| Crystal | System | Method | Remark | Final-state (screening) contribution to the O 1s binding energy shift from the substrate line [eV] |
|---|---|---|---|---|
| hydroxyl-terminated wurtzite ZnO(0001) with bridging OH at a surface density of 5.6 nm⁻² | surface O atom (bonded to H and Zn, and to In of the adsorbate; donating an H bond to O; 0.5 Å above the adsorbate-free surface's top heavy atom) beside the adsorbed product of the step O-InMe(dmp)* + H2O → O-In(OH)(dmp)* + CH4 (earlier: InMe2(dmp) binds at O-H and loses Me as CH4; dmp = 3-dimethylaminopropyl), coverage 0.92 per nm² | r2SCAN ΔSCF on r2SCAN+rVV10 geometries | its lab check passed, but had no case like this; the slab has an unscreened polarization field; the product may have lower forms | 0.88 |